First-principles data

crystal, case, functional, remark, result
decomposition of adsorbed Rh(acac)(CO)2 to adsorbed Rh(CO)2 and adsorbed acetylacetonate on the (111) surface of rhodium, acac: acetylacetonate, harmonic transition-state theory on rev-vdW-DF2, "this method missed its lab check on barriers; a ligand is bound by another atom than usual; the barrier may be too low, as DFT didn't follow the whole path; DFT didn't follow the whole path", "log10 of the site-normalized backward rate constant in s⁻¹ at unit coverages, 300 °C 7.4"
ALD surface step HCOOH* + O* → HCOO* + OH* on Ru(10-15) with 8.9 nm⁻² of preadsorbed O, 1.35 nm² cell, harmonic transition-state theory on optB88-vdW//rev-vdW-DF2, "the same calculation in rev-vdW-DF2 missed its lab check on clean surfaces' barriers; the layer rearranges into a higher form than its reference, and a lower one may exist; the search may have missed a lower arrangement of the layer", "log10 of the site-normalized backward rate constant in s⁻¹ at unit coverages, 300 °C 6.4"
Si3H8(ads) → SiH3SiH2(ads) + SiH3(ads) on Si-terminated TiSi2(111) (C54 phase) precovered with 1.7×10¹⁴ C6H6 per cm², 1.82 nm² cell, harmonic transition-state theory on RPBE//rev-vdW-DF2, -, "log10 of the site-normalized backward rate constant in s⁻¹ at unit coverages, 300 °C 2.5; log₁₀ of the reaction probability per gas-surface collision at 300 °C, without blocking by the layer -17.3"
the reaction Ir(cyclo[CCHCHCHCH])(CH2CHCHCH2)* → Ir(CH2CHCHCH2)* + cyclo[CCHCHCHCH]* on Ir(100), -, harmonic transition-state theory on optB88-vdW//rev-vdW-DF2, the same calculation in rev-vdW-DF2 missed its lab check on barriers, "log10 of the site-normalized backward rate constant in s⁻¹ at unit coverages, 300 °C 9.8"